Simulation summary

r2SCAN run on MoN6Ti5 in C2/m, No. 12, under uniaxial strain of -1.2% in the [001] direction finished: cell parameter a = 9.534 angstrom, lattice constant b = 4.261 angstrom, c-axis length = 5.948 angstrom, ρ = 6.067 g/cm³, mean NN distance = 2.093 angstrom, smallest first-neighbour distance of molybdenum = 2.131 angstrom
PBE+U run on CdMnS2 in Cm, No. 8, under uniaxial strain of +2.4% in the [100] direction finished: calculated band gap = 1.60 eV [observed: unstrained Mn0.5Cd0.5S (alloy): optical gap 2.24 eV (powder, direct-gap plot, (αhν)^2, diffuse reflectance Tauc plot)]
PBE run on HfO6Pb2Sn in Pmm2, No. 25 (remark: doubtful: it includes the strain energy of another functional's geometry) finished: heat of formation = -1.93 eV per atom
PET-OMat-S (machine-learned potential) run on BeCdHgSe3 in P3m1, No. 156 finished: average volume per atom = 25.7 Å³/atom